Computed values

| Crystal | Case | Method | Remark | Result |
|---|---|---|---|---|
| amorphous HfO2 with a surface OH density of 6.7 nm⁻² | Ga atom (bonded to 3 C, and to O of the surface) of intact adsorbed GaMe3, coverage = 0.84/nm2 | r2SCAN+rVV10 | one small patch, and a learned potential made the glass | shortest Ga–C bond length 1.98 angstrom; largest bond length d(Ga–C) 2.01 angstrom; Ga–O bond length to the surface 2.05 angstrom; height h above the top non-H atom of the adsorbate-free slab 0.5 angstrom |
| (OH + H)/Si(100)-(2×1) (one pair per dimer, all OH on one side of the row) | Ga atom (bonded to 3 C, and to O of the surface) of intact adsorbed GaEt3, coverage = 0.85/nm2 | r2SCAN+rVV10 | - | shortest Ga–C bond length 1.98 angstrom; largest bond length d(Ga–C) 2.00 angstrom; Ga–O bond length to the surface 2.16 angstrom; height h above the top non-H atom of the adsorbate-free slab 1.7 angstrom |
| amorphous SiO2 with 4.1 Si-CH3 per nm² | Ga atom (in a molecule with no bond to the surface; bonded to 3 C) of intact adsorbed GaEt3, coverage 0.69 per nm² | r2SCAN+rVV10 | one small patch, and a learned potential made the glass | shortest Ga–C bond length 1.98 angstrom; largest bond length d(Ga–C) 2.00 angstrom; height h above the top non-H atom of the adsorbate-free slab 0.9 angstrom |
| clean NiSi(010) surface (indexed in Pnma with b as the shortest axis) | Ga atom (bonded to 3 C, and to 2 Ni of the surface) of intact adsorbed GaEt3, coverage = 0.89/nm2 | r2SCAN+rVV10 | the thin slab distorts; the surface is metastable, as it has a lower form; partly dissociated, with a bond stretched by over 18%; at best metastable, as a reacted form is lower | shortest Ga–C bond length 1.99 angstrom; largest bond length d(Ga–C) 2.34 angstrom; shortest Ga–Ni bond length to the surface 2.45 angstrom; maximum bond length r_max(Ga–Ni_surf) 2.56 angstrom; height h above the top non-H atom of the adsorbate-free slab 2.2 angstrom |